DFT results

| Formula | System | Functional | Remark | Result |
|---|---|---|---|---|
| bond scission of adsorbed MoO2Cl2 that gives MoOCl2* and O* on molybdenum (110) | - | harmonic transition-state theory on rev-vdW-DF2 | this method missed its lab check on barriers; the saddle has no imaginary mode on a rigid slab; it probably has a faster way to split; further bonds break past the saddle | log10 of the forward rate constant in s⁻¹ (200 °C) 9.7; log10 of the forward rate constant in s⁻¹ (300 °C) 10.2; log10 of the forward rate constant in s⁻¹ (400 °C) 10.6; log10 of the backward rate constant in s⁻¹ (300 °C, per site at unit coverages) 7.1; log10 of the reaction probability per collision from the gas (300 °C) 0.0 |
| reaction Ru(C2H5)Cp(CO)2* → Ru(C2H4)Cp(CO)2* + H* on Ru(0001) precovered with 10.1 H per nm² | simulation cell of 1.59 nm² in the surface plane | harmonic transition-state theory on RPBE//rev-vdW-DF2 | the search may have missed a lower arrangement of the layer; may be too fast, as any rise to the separated fragments isn't counted | log10 of the forward rate constant in s⁻¹ (200 °C) 1.5; log10 of the forward rate constant in s⁻¹ (300 °C) 3.4; log10 of the forward rate constant in s⁻¹ (400 °C) 4.7; log10 of the reaction probability per collision from the gas (300 °C, if the layer doesn't block it) -16.1 |
| the reaction CH3CO* → CH3* + CO* on Ir(111) | - | harmonic transition-state theory on rev-vdW-DF2 | this method missed its lab check on barriers | log10 of the forward rate constant in s⁻¹ (200 °C) -0.3; log10 of the forward rate constant in s⁻¹ (300 °C) 2.0; log10 of the forward rate constant in s⁻¹ (400 °C) 3.7; log10 of the backward rate constant in s⁻¹ (300 °C, per site at unit coverages) -3.9 |
| bond scission of adsorbed CHCHCHC that gives CCHCHC* and H* on rhodium (111) | - | harmonic transition-state theory on rev-vdW-DF2 | this method missed its lab check on barriers | log10 of the forward rate constant in s⁻¹ (200 °C) 10.8; log10 of the forward rate constant in s⁻¹ (300 °C) 11.2; log10 of the forward rate constant in s⁻¹ (400 °C) 11.5; log10 of the backward rate constant in s⁻¹ (300 °C, per site at unit coverages) 8.2 |